Compound & Symmetry & Case & Functional & Remark & Result \\
\hline
Ba4B2ON4 & Cmce, #64 & n-type carriers & r2SCAN + SOC & - & Seebeck coefficient at 300 K (doping 1e+18 per cm³) -637 μV/K; Seebeck coefficient at 300 K (doping 1e+19 per cm³) -439 μV/K; Seebeck coefficient at 300 K (doping 1e+20 per cm³) -244 μV/K; Seebeck coefficient at 300 K (doping 1e+21 per cm³) -59 μV/K \\
HgSO4 & Pmn2_1, #31 & n-type carriers & r2SCAN + SOC & - & Seebeck coefficient at 300 K (doping 1e+18 per cm³) -372 μV/K; Seebeck coefficient at 300 K (doping 1e+19 per cm³) -184 μV/K; Seebeck coefficient at 300 K (doping 1e+20 per cm³) -55 μV/K \\
Y4TiSi2O9F6 & Cmcm, #63 & at a temperature of 600 K & DFT (r2SCAN) & - & lattice thermal conductivity within one 100 nm grain (a) 2.2 W/(m K); lattice thermal conductivity within one 100 nm grain (b) 2.0 W/(m K); lattice thermal conductivity within one 100 nm grain (c) 2.5 W/(m K) \\
NiV(PO4)2 & P2_1/m, #11 & - & PBEsol+U & - & strongest infrared line 892 cm-1; strongest infrared line's intensity 2429 km/mol; total infrared intensity 12080 km/mol; highest polar longitudinal frequency 1269 cm-1 \\
RuAsTe & P2_1/c, #14 & - & r2SCAN + SOC & The undoped crystal's own electrons and holes change the coefficient by 10 μV/K or more up to 10¹⁹ per cm³ at 900 K, and the second set's often at heavier doping and lower temperature too. Those values hang on the gap, and on giving electrons and holes the same relaxation time. r2SCAN usually makes a gap too narrow. HSE06 gives these bands a gap of 1.60 eV & undoped conductivity over relaxation time (best conducting, 600 K) 0.00046 ×10¹⁸ per Ω m s; undoped conductivity over relaxation time (best conducting, 900 K) 0.029 ×10¹⁸ per Ω m s; undoped conductivity over relaxation time (second, 600 K) 0.00036 ×10¹⁸ per Ω m s; undoped conductivity over relaxation time (second, 900 K) 0.022 ×10¹⁸ per Ω m s; undoped conductivity over relaxation time (third, 600 K) 0.00020 ×10¹⁸ per Ω m s; undoped conductivity over relaxation time (third, 900 K) 0.014 ×10¹⁸ per Ω m s \\
TaRu3 & P-6m2, #187 & - & PBEsol + SOC & - & plasma energy (a) 6.8 eV; plasma energy (c) 4.2 eV \\
CaIn2O4 & Cmcm, #63 & at a temperature of 600 K & DFT (r2SCAN) & - & frequency below which heat is carried (50%) 74 cm-1; frequency below which heat is carried (90%) 274 cm-1 \\
Hf6CoBi2 & P-62m, #189 & - & DFT (r2SCAN) & - & resistivity at 300 K (a) 190 μΩ cm; resistivity at 300 K (c) 37 μΩ cm \\